{"compound": "gas-phase reaction SiMe3(NC4H8) + NH3 → SiMe3(NH2) + pyrrolidine", "system": "NC4H8: pyrrolidino", "method": "ωB97M-V//PBE0-D3(BJ)", "remark": "not checked against measurements", "reaction enthalpy change, ΔH_rxn (298 K) [kJ/mol]": 7.9, "free energy change ΔG for the reaction at 298 K, 1 bar [kJ/mol]": -1, "free energy change ΔG for the reaction at 500 K, 1 bar [kJ/mol]": -8, "free energy change ΔG for the reaction at 700 K, 1 bar [kJ/mol]": -16}
{"compound": "gas-phase reaction SiH3(StBu) → SiH3(SH) + Me2C=CH2", "method": "ωB97M(2)//PBE0-D3(BJ)", "remark": "not checked against measurements", "reaction enthalpy change, ΔH_rxn (298 K) [kJ/mol]": 76.8}
{"compound": "gas-phase formation of HfHI₃ and Al(CH₃)₂I from HfI₄ and AlH(CH₃)₂ via ligand exchange", "method": "r2SCAN-D4//ωB97X-D3(BJ)", "remark": "not checked against measurements", "enthalpy change from reactants to products at 298 K [kJ/mol]": 29.9}
{"compound": "formation of Rh(CO)₄ and H₂O from RhH(CO)₄ and OH via gas-phase abstraction", "method": "PBE0-D3(BJ)//ωB97X-D3(BJ)", "remark": "the same calculation in ωB97M-V missed its lab check on transition metals' reaction enthalpies", "enthalpy change from reactants to products at 298 K [kJ/mol]": -207.3}
{"compound": "gas-phase formation of ZnHCl and SiH₃SiH₂Cl from ZnCl₂ and Si₂H₆ via ligand exchange", "method": "ωB97M-V//ωB97X-D3(BJ)", "remark": "not checked against measurements", "enthalpy change from reactants to products at 298 K [kJ/mol]": 22.5, "reaction Gibbs energy ΔrG at 100 °C and 1 bar [kJ/mol]": 15.7, "reaction Gibbs energy ΔrG at 200 °C and 1 bar [kJ/mol]": 13.7, "reaction Gibbs energy ΔrG at 300 °C and 1 bar [kJ/mol]": 11.7, "reaction Gibbs energy ΔrG at 400 °C and 1 bar [kJ/mol]": 9.6}
{"compound": "the gas-phase oxidative addition W(CO)5 + CH4 → WH(CH3)(CO)5", "method": "r2SCAN-D4//ωB97X-D3(BJ)", "remark": "the same calculation in ωB97M-V missed its lab check on transition metals' reaction enthalpies", "enthalpy change from reactants to products at 298 K [kJ/mol]": 60.4}
{"compound": "the gas-phase protolysis SiCl(CH3)3 + CH3OH → SiCl(CH3)2(OCH3) + CH4", "method": "CCSD(T)//ωB97X-D3(BJ)", "enthalpy change from reactants to products at 298 K [kJ/mol]": -112.8}
{"compound": "formation of [IrH₂(acac)(CO)] by gas-phase oxidative addition of H₂ to [Ir(acac)(CO)]", "system": "acac: acetylacetonate", "method": "r2SCAN-D4//ωB97X-D3(BJ)", "remark": "the same calculation in ωB97M-V missed its lab check on transition metals' reaction enthalpies", "enthalpy change from reactants to products at 298 K [kJ/mol]": -197.8}
{"compound": "the gas-phase ligand exchange SiCl(CH3)3 + Zn(C2H5)2 → Si(CH2CH3)(CH3)3 + Zn(C2H5)Cl", "method": "PW6B95-D3(BJ)//ωB97X-D3(BJ)", "remark": "not checked against measurements", "enthalpy change from reactants to products at 298 K [kJ/mol]": -55.2}
{"compound": "gas-phase formation of Rh(C₂H₅)Cl₂ and Al(C₂H₅)₂Cl from RhCl₃ and Al(C₂H₅)₃ via ligand exchange", "method": "ωB97M-V//ωB97X-D3(BJ)", "remark": "not checked against measurements; a ground state's spin is unsure", "enthalpy change from reactants to products at 298 K [kJ/mol]": -204.0, "reaction Gibbs energy ΔrG at 100 °C and 1 bar [kJ/mol]": -202.7, "reaction Gibbs energy ΔrG at 200 °C and 1 bar [kJ/mol]": -203.2, "reaction Gibbs energy ΔrG at 300 °C and 1 bar [kJ/mol]": -203.8, "reaction Gibbs energy ΔrG at 400 °C and 1 bar [kJ/mol]": -204.5}
{"compound": "the gas-phase reaction Al(N(CH3)2)2(MeCp) → Al(N(CH3)2)(MeCp) + N(CH3)2", "method": "optB88-vdW//PBE0-D3(BJ)", "remark": "not checked against measurements", "molar enthalpy of reaction at 298 K [kJ/mol]": 330.5}
{"compound": "gas-phase reaction Al(CH3CH(CH3)O)(CH3)2 + SiF(OSiH3)3 → Al(CH3)2F + Si(OSiH3)3(OCH(CH3)2)", "system": "second reactant: a molecular model of a fluoride; surface modeled: silica", "method": "ωB97M-V//ωB97X-D3(BJ)", "remark": "not checked against measurements; the pair has a much lower bound form, so the molecule may stay on the site instead", "enthalpy change from reactants to products at 298 K [kJ/mol]": -22.4, "reaction Gibbs energy ΔrG at 100 °C and 1 bar [kJ/mol]": -19.0, "reaction Gibbs energy ΔrG at 200 °C and 1 bar [kJ/mol]": -17.9, "reaction Gibbs energy ΔrG at 300 °C and 1 bar [kJ/mol]": -16.8, "reaction Gibbs energy ΔrG at 400 °C and 1 bar [kJ/mol]": -15.7}
{"compound": "gas-phase reaction Mo((CH3)3CN)2(N(CH3)2)2 → Mo((CH3)3CN)2(CH3NCH2) + HN(CH3)2", "method": "r2SCAN-D4//PBE0-D3(BJ)", "remark": "not checked against measurements", "molar enthalpy of reaction at 298 K [kJ/mol]": 220.8}
{"compound": "gas-phase reaction Al(CH3O)(CH3)2 → AlH(CH3)2 + HCHO", "method": "ωB97M(2)//PBE0-D3(BJ)", "remark": "the same calculation in ωB97M-V missed its lab check", "molar enthalpy of reaction at 298 K [kJ/mol]": 223.0}
{"compound": "gas-phase reaction cyclo[CH(CH3)CH2CH2CH2CH2CH2] → cyclo[CH2CH2CH2CH2CH2CH] + CH3", "method": "RPBE//PBE0-D3(BJ)", "molar enthalpy of reaction at 298 K [kJ/mol]": 320.9}
{"compound": "gas-phase reaction RuOF2 → RuF2 + O", "method": "rev-vdW-DF2//PBE0-D3(BJ)", "remark": "not checked against measurements; a ground state's spin is unsure; spin-orbit coupling is treated only roughly", "molar enthalpy of reaction at 298 K [kJ/mol]": 536.9}
{"compound": "the gas-phase reaction Bi(OMe)3 + NH3 → Bi(NH2)(OMe)2 + MeOH", "method": "r2SCAN-D4//PBE0-D3(BJ)", "remark": "not checked against measurements", "reaction enthalpy change, ΔH_rxn (298 K) [kJ/mol]": 35.7}
{"compound": "formation of SiH₃ and H₂O from SiH₄ and OH via gas-phase abstraction", "method": "ωB97M-V//ωB97X-D3(BJ)", "enthalpy change from reactants to products at 298 K [kJ/mol]": -102.6, "reaction Gibbs energy ΔrG at 100 °C and 1 bar [kJ/mol]": -109.1, "reaction Gibbs energy ΔrG at 200 °C and 1 bar [kJ/mol]": -110.9, "reaction Gibbs energy ΔrG at 300 °C and 1 bar [kJ/mol]": -112.6, "reaction Gibbs energy ΔrG at 400 °C and 1 bar [kJ/mol]": -114.2}
{"compound": "gas-phase reaction Si3H8 → SiH3SiH2 + SiH3", "method": "CCSD(T)//PBE0-D3(BJ)", "remark": "not checked against measurements", "molar enthalpy of reaction at 298 K [kJ/mol]": 311.1}
{"compound": "the gas-phase reaction Bi(vinyl)3 → BiH(vinyl)2 + C2H2", "method": "PBE0-D3(BJ)", "remark": "not checked against measurements", "reaction enthalpy change, ΔH_rxn (298 K) [kJ/mol]": 172.5, "ΔS_rxn at 298 K and 1 bar [J/(mol K)]": 160}
{"compound": "the gas-phase reaction S(NEt2)2 → S(NHEt)(NEt2) + C2H4", "method": "CCSD(T)//PBE0-D3(BJ)", "remark": "not checked against measurements", "reaction enthalpy change, ΔH_rxn (298 K) [kJ/mol]": 76.0}
{"compound": "gas-phase reaction Mo(iPr-amd)3 + NH3 → Mo(NH2)(iPr-amd)2 + HiPr-amd", "system": "iPr-amd: N,N'-diisopropylacetamidinato", "method": "ωB97M-V//PBE0-D3(BJ)", "remark": "not checked against measurements; a ground state's spin is unsure", "reaction enthalpy change, ΔH_rxn (298 K) [kJ/mol]": 128.3, "free energy change ΔG for the reaction at 298 K, 1 bar [kJ/mol]": 102, "free energy change ΔG for the reaction at 500 K, 1 bar [kJ/mol]": 85, "free energy change ΔG for the reaction at 700 K, 1 bar [kJ/mol]": 68}
{"compound": "gas-phase reaction GaCl2(O2CH) → GaHCl2 + CO2", "method": "PBE0-D3(BJ)", "remark": "not checked against measurements", "reaction enthalpy change, ΔH_rxn (298 K) [kJ/mol]": 73.3, "ΔS_rxn at 298 K and 1 bar [J/(mol K)]": 153}
{"compound": "gas-phase reaction ZrEt4 + NH3 → ZrEt3(NH2) + C2H6", "method": "CCSD(T)//PBE0-D3(BJ)", "remark": "not checked against measurements", "reaction enthalpy change, ΔH_rxn (298 K) [kJ/mol]": -123.1}
{"compound": "gas-phase reaction Ti(iPr)4 → TiH(iPr)3 + propene", "method": "CCSD(T)//PBE0-D3(BJ)", "remark": "not checked against measurements", "reaction enthalpy change, ΔH_rxn (298 K) [kJ/mol]": 117.8}
{"compound": "gas-phase reaction MoH2Cp2 → MoHCp2 + H", "method": "r2SCAN+rVV10//PBE0-D3(BJ)", "remark": "not checked against measurements", "molar enthalpy of reaction at 298 K [kJ/mol]": 276.5}
{"compound": "gas-phase reaction Hf(CH3)2Cp2 + HOSiH2OSiH2OH → Hf(OSiH2OSiH2OH)(CH3)2Cp + CpH", "system": "second reactant: a molecular model of a pair of neighbouring silanols; surface modeled: silica", "method": "ωB97M-V//ωB97X-D3(BJ)", "remark": "not checked against measurements; the new group bends back onto the metal, which a surface may not allow", "enthalpy change from reactants to products at 298 K [kJ/mol]": -21.1, "reaction Gibbs energy ΔrG at 100 °C and 1 bar [kJ/mol]": -18.1, "reaction Gibbs energy ΔrG at 200 °C and 1 bar [kJ/mol]": -17.1, "reaction Gibbs energy ΔrG at 300 °C and 1 bar [kJ/mol]": -15.9, "reaction Gibbs energy ΔrG at 400 °C and 1 bar [kJ/mol]": -14.7}
{"compound": "gas-phase reaction GeEt4 + HF → GeEt3F + C2H6", "method": "ωB97M-V//PBE0-D3(BJ)", "reaction enthalpy change, ΔH_rxn (298 K) [kJ/mol]": -96.7, "free energy change ΔG for the reaction at 298 K, 1 bar [kJ/mol]": -104, "free energy change ΔG for the reaction at 500 K, 1 bar [kJ/mol]": -109, "free energy change ΔG for the reaction at 700 K, 1 bar [kJ/mol]": -114}
{"compound": "homogeneous gas-phase ligand metathesis Ga(CH₃)₃ + SiH₃N(CH₃)₂ → Ga(N(CH₃)₂)(CH₃)₂ + SiH₃CH₃", "method": "ωB97M-V//ωB97X-D3(BJ)", "remark": "not checked against measurements", "enthalpy change from reactants to products at 298 K [kJ/mol]": -16.5, "reaction Gibbs energy ΔrG at 100 °C and 1 bar [kJ/mol]": -7.9, "reaction Gibbs energy ΔrG at 200 °C and 1 bar [kJ/mol]": -6.0, "reaction Gibbs energy ΔrG at 300 °C and 1 bar [kJ/mol]": -4.1, "reaction Gibbs energy ΔrG at 400 °C and 1 bar [kJ/mol]": -2.3}
{"compound": "gas-phase reaction WCl5 + SiH4 → WHCl4 + SiH3Cl", "method": "CCSD(T)//PBE0-D3(BJ)", "remark": "not checked against measurements; spin-orbit coupling is treated only roughly", "reaction enthalpy change, ΔH_rxn (298 K) [kJ/mol]": 4.6}
{"compound": "the gas-phase reaction Al(N(CH3)2)2(CH3O) → AlH(N(CH3)2)(CH3O) + CH3NCH2", "method": "CCSD(T)//PBE0-D3(BJ)", "remark": "not checked against measurements", "molar enthalpy of reaction at 298 K [kJ/mol]": 160.2}
{"compound": "H + HfF₄ → HF + HfF₃ (abstraction, gas phase)", "method": "ωB97M-V//ωB97X-D3(BJ)", "remark": "this method missed its lab check on transition metals' reaction enthalpies; strong spin-orbit coupling is left out", "enthalpy change from reactants to products at 298 K [kJ/mol]": 98.4, "reaction Gibbs energy ΔrG at 100 °C and 1 bar [kJ/mol]": 79.8, "reaction Gibbs energy ΔrG at 200 °C and 1 bar [kJ/mol]": 75.5, "reaction Gibbs energy ΔrG at 300 °C and 1 bar [kJ/mol]": 71.6, "reaction Gibbs energy ΔrG at 400 °C and 1 bar [kJ/mol]": 68.0}